Calculated properties

r2SCAN+rVV10 gives a free-standing (111) film of 3 cation layers cut from non-polar orthorhombic (Pbcn) Hf0.5Zr0.5O2 (indexed on a 4.9 × 5.7 × 5.2 Å cell, Hf and Zr in alternate planes, bare) (remark: not checked against measurements; it may have no barrier to the lower form; only metastable) a diagonal component of the surface stress tensor along the 7.18 Å cell edge (tension positive) of 1.73 N/m, a surface stress in the in-plane direction orthogonal to the 7.18 Å edge of the surface cell (positive values tensile) of 1.55 N/m and a magnitude of the surface stress fxy (x along the 7.18 Å cell edge) of 0.59 N/m.